Task: estimate the r2SCAN result for Pd$_5$Ag$_3$Au$_4$ (112) [No. 115].
Answer: γ$_{surf}$ 1.31 J m⁻²

Q: What does r²SCAN+rVV10 give for hexagonal CdS (21$\bar{3}$0)?
A: The γ$_{surf}$ is 0.55 J m⁻².

Q: What does r²SCAN+rVV10 give for the Cs2PdI2Cl4(213) surface [I4/mmm]?
A: The γ$_{surf}$ is 0.25 J m⁻².

Task: estimate the r2SCAN result for perovskite-type CdGeO$_3$ (001).
Answer: γ$_{surf}$ 1.07 J m⁻²

Task: estimate the r²SCAN+rVV10 result for LaBi$_2$Te$_4$I (0001) [No. 160].
Answer: γ$_{surf}$ 0.15 J m⁻²

Task: estimate the r²SCAN+U result for FeAuO$_2$ (01$\bar{1}$2) [No. 166].
Answer: γ$_{surf}$ 0.76 J m⁻²

Task: estimate the r2SCAN result for the (112) facet of LiSr2AlBi2H2 [P-4m2].
Answer: γ$_{surf}$ 0.57 J m⁻²

Task: estimate the r²SCAN+rVV10 result for Ge$_4$SiTe$_5$ (11$\bar{2}$0) [No. 160].
Answer: γ$_{surf}$ 0.48 J m⁻²

Q: What does r2SCAN give for CsRb$_3$CaP (001) [No. 129]?
A: The γ$_{surf}$ is 0.06 J m⁻².

Task: estimate the r2SCAN result for Ag$_2$TaNbO$_6$ (11$\bar{2}$3) [No. 146] (remark: may be polar).
Answer: γ$_{surf}$ 1.08 J m⁻²

Task: estimate the r²SCAN+rVV10 result for the (111) surface of SbTe5 [P2/m].
Answer: γ$_{surf}$ 0.30 J m⁻²

Q: What does r2SCAN give for ZnGa$_2$GeN$_4$ (230) [No. 7]?
A: The γ$_{surf}$ is 1.82 J m⁻².

Task: estimate the r²SCAN+rVV10 result for CdI2-type SnSe$_2$ (0001).
Answer: γ$_{surf}$ 0.14 J m⁻²

Q: What does r2SCAN give for Tl$_2$ZrSe$_3$ (10$\bar{2}$) [No. 11]?
A: The γ$_{surf}$ is 0.15 J m⁻².

Task: estimate the PBEsol result for YCo$_2$B$_2$ (116) [No. 139] (ISPIN = 1).
Answer: γ$_{surf}$ 2.41 J m⁻²

Task: estimate the r2SCAN result for monoclinic SrNb$_2$O$_6$ (012).
Answer: γ$_{surf}$ 0.84 J m⁻²

Task: estimate the r2SCAN result for RbBa$_2$HfO$_4$F (100) [No. 140].
Answer: γ$_{surf}$ 0.65 J m⁻²

Task: estimate the r2SCAN result for the TlZn2AuTe4(114) surface [I-42m].
Answer: γ$_{surf}$ 0.25 J m⁻²

Task: estimate the r2SCAN result for Ba$_3$Gd$_4$O$_9$ (01$\bar{1}$2) [No. 155] (remark: perhaps lowered by a distortion).
Answer: γ$_{surf}$ 0.85 J m⁻²

Q: What does r2SCAN give for Ag$_2$Ge$_2$Sb$_2$Se$_5$S (101) [No. 7]?
A: The γ$_{surf}$ is 0.27 J m⁻².

Q: What does r2SCAN give for the (011) surface of CaSnO3 [Cmcm]?
A: The γ$_{surf}$ is 1.28 J m⁻².

Q: What does r2SCAN give for Y$_3$HfInAlSi$_4$ (10$\bar{1}$) [No. 6]?
A: The γ$_{surf}$ is 1.01 J m⁻².

Task: estimate the r2SCAN result for TlV$_3$O$_8$ (100) [No. 11].
Answer: γ$_{surf}$ 0.10 J m⁻²

Q: What does r2SCAN give for TaNbNi$_6$ (113) [No. 123] (ISPIN = 1)?
A: The γ$_{surf}$ is 2.69 J m⁻².

Task: estimate the r2SCAN result for LaPdAs (10$\bar{1}$2) [No. 194].
Answer: γ$_{surf}$ 0.99 J m⁻²

Task: estimate the r2SCAN result for Tl$_2$Ta$_3$NbO$_{11}$ (011) [No. 15].
Answer: γ$_{surf}$ 0.91 J m⁻²

Q: What does r²SCAN+rVV10 give for Tl$_2$SiF$_6$ (11$\bar{2}$0) [No. 186]?
A: The γ$_{surf}$ is 0.29 J m⁻².

Task: estimate the r2SCAN result for AlIrO$_3$ (10$\bar{1}$0) [No. 194].
Answer: γ$_{surf}$ 2.26 J m⁻²

Q: What does r2SCAN give for Ca$_2$Te$_7$O$_{16}$ (001) [No. 5]?
A: The γ$_{surf}$ is 0.46 J m⁻².

Q: What does r2SCAN give for the (103) surface of TiZnSb2 [I-42d] (remark: may be polar)?
A: The γ$_{surf}$ is 0.28 J m⁻².

Q: What does r2SCAN give for the (301) surface of ZrNb8 [I4/mmm]?
A: The γ$_{surf}$ is 2.09 J m⁻².

Task: estimate the r2SCAN result for Mn$_3$Bi$_2$Sb (11$\bar{2}$2) [No. 194].
Answer: γ$_{surf}$ 0.77 J m⁻²